Simulation summary

Compound  Space group  System  Method  Remark  Result
hexagonal HfWRuC  P-6m2  Mo dopant on a W site, substitution level 1/8  PBEsol  -  substitution energy 0.01 eV
trigonal Sc3Cu4Sn2  P31m  -  r2SCAN  -  lattice constant a 6.655 Å; lattice constant c 4.176 Å
In2Ga4Te3S3  -  Bi substituting for Te (next to 3 Ga) in a sheet, 1 in 9  PBEsol+D3  doubtful: it includes the strain energy of another functional's geometry  substitution energy 1.26 eV
NbRh8  I4/mmm  -  SevenNet-l3i5 (machine-learned potential)  -  volume 14.6 Å³/atom
CaCu2Ge  P63/mmc  (10-10) surface, 10.7 Å film  OFR2  -  work function 3.25 eV
monoclinic HgZn7SeTe7  Pm  neutral missing Zn atom (site 2 of 7), 32 atoms per supercell, pure elements as reference  LDA  -  formation energy 2.00 eV
hexagonal BaO  P63/mmc  (10-10) surface plane, 15.6 Å thick layer  r2SCAN  -  surface energy 0.50 J/m2
tetragonal Nb7V  I4/mmm  neutral missing vanadium atom, 32-atom cell, V-rich growth conditions  r2SCAN  -  formation energy 2.68 eV
orthorhombic Rh2AgZn3  Cmmm  neutral missing Ag atom, 24-atom simulation cell  HSE06  -  density of states within about 0.4 eV of the Fermi level 0.181 states/eV per atom
monoclinic Zr4N5  C2/m  -  PBEsol  -  bulk modulus 220 GPa
tetragonal Sc3NiAu2  P4/mmm  Cu dopant on a Ni site, substitution level 1/4  HSE06  -  substitution energy 0.38 eV
orthorhombic Zr2PdSi2  Immm  (100) surface plane, 3.8 Å thick layer  r2SCAN  -  work function 3.69 eV